| Compound | Space group | Theory | Result |
|---|---|---|---|
| Cs2BO2(OH) | No. 62 | r2SCAN + spin-orbit coupling | valence spin splitting 0.00 meV; valence spin splitting coefficient α 0.00 eV Å; conduction spin splitting 0.00 meV; conduction spin splitting coefficient α 0.00 eV Å |
| ordered Ba1.5Ca0.5Si | No. 72 | r2SCAN + spin-orbit coupling | valence spin splitting 0.00 meV; valence spin splitting coefficient α 0.00 eV Å; conduction spin splitting 0.00 meV; conduction spin splitting coefficient α 0.00 eV Å |
| CaSnCl6 | No. 12 | r2SCAN + spin-orbit coupling | valence spin splitting 0.00 meV; valence spin splitting coefficient α 0.00 eV Å; conduction spin splitting 0.00 meV; conduction spin splitting coefficient α 0.00 eV Å |
| CaMgPBr | R-3m | r2SCAN + spin-orbit coupling | valence spin splitting 0.00 meV; valence spin splitting coefficient α 0.00 eV Å; conduction spin splitting 0.00 meV; conduction spin splitting coefficient α 0.00 eV Å |
| LiSi2BO6 | No. 4 | r2SCAN + spin-orbit coupling | valence spin splitting 0.00 meV; conduction spin splitting 0.00 meV |
| HgAlSeBr | No. 156 | r2SCAN + spin-orbit coupling | valence spin splitting 13 meV; conduction spin splitting 0.00 meV; conduction spin splitting coefficient α 0.12 eV Å |
| SrLaAgTeS2 | No. 63 | r2SCAN + spin-orbit coupling | valence spin splitting 0.00 meV; valence spin splitting coefficient α 0.00 eV Å; conduction spin splitting 0.00 meV; conduction spin splitting coefficient α 0.00 eV Å |
| C16H20N2 | No. 14 | r2SCAN + spin-orbit coupling | valence spin splitting 0.00 meV; valence spin splitting coefficient α 0.00 eV Å; conduction spin splitting 0.00 meV; conduction spin splitting coefficient α 0.00 eV Å |
| C4H10ClF2N | No. 14 | r2SCAN + spin-orbit coupling | valence spin splitting 0.00 meV; valence spin splitting coefficient α 0.00 eV Å; conduction spin splitting 0.00 meV; conduction spin splitting coefficient α 0.00 eV Å |
| Ag3VTe4 | No. 31 | r2SCAN + spin-orbit coupling | valence spin splitting 37 meV; valence spin splitting coefficient α 0.62 eV Å; conduction spin splitting 0.00 meV |
| Ba3GeO | No. 62 | r2SCAN + spin-orbit coupling | valence spin splitting 0.00 meV; valence spin splitting coefficient α 0.00 eV Å; conduction spin splitting 0.00 meV; conduction spin splitting coefficient α 0.00 eV Å |
| C6H2N14O4 | No. 14 | r2SCAN + spin-orbit coupling | valence spin splitting 0.00 meV; valence spin splitting coefficient α 0.00 eV Å; conduction spin splitting 0.00 meV; conduction spin splitting coefficient α 0.00 eV Å |